Calculated properties

Calculations on an O vacancy in amorphous InGaZnO4 of low density (5.24 g/cm³) (168-atom sample no. 7) with DD-PBE0 + transition-state theory with r²SCAN prefactors (remark: a learned potential made the glass; not checked against measurements; corrected for the glass's own relaxation; a lower path may be missing) yield a log10 D (cm²/s) at 100 °C, q = +2 of -20.4, a log10 D (cm²/s) at 200 °C, q = +2 of -16.1, a log10 D (cm²/s) at 300 °C, q = +2 of -13.4 and a log10 D (cm²/s) at 400 °C, q = +2 of -11.5.
Calculations on a C atom (bonded to 3 H and C) of intact adsorbed BuOH on hydroxylated m-HfO2(-111) slab with 2.3 singly coordinated and 2.3 bridge-bonded OH groups per nm² of surface (0.76 nm⁻² coverage) with PBEsol ΔSCF on r²SCAN+rVV10 geometries (remark: not checked against measurements) yield a core-level C 1s binding-energy shift (relative to C bonded to 3 H and C in gaseous BuOH) of -0.24 eV.
With r²SCAN-D4//ωB97X-D3(BJ), we obtain for the gas-phase electron-impact dissociative ionization e + PHBr → PH⁺ + Br + 2e (remark: not checked against measurements) a thermochemical threshold at 0 K of 13.22 eV.
Calculations on Ge-H oxidation of GeH(GeH3)(OH)-H (Ge cluster model) by H2O2(aq) (3 extra explicit waters, c(etchant) = 1 mol/L, oxidation in one step) with r²SCAN-D4/SMD//B3LYP-D4 (remark: this method missed its lab check; B3LYP-D4 and ωB97M-V disagree, so the saddle may be misplaced; ωB97M-V's barriers for Ge and SiGe are far above those from measured etch rates) yield a maximum Gibbs energy rise from the reactants or any minimum to a later transition state at 25 °C of 81.7 kJ mol⁻¹ and a log10 of the pseudo-first-order Eyring rate constant per bond in s⁻¹ at 25 °C and 1 mol/L etchant of -1.5.